Computed values

compound	symmetry	functional	softest optical mode frequency at q = 0 (negative if unstable) [cm⁻¹]
hafnium cobalt nickel silicide HfCo₂NiSi₄	Pm	SevenNet-0 (machine-learned potential)	85.48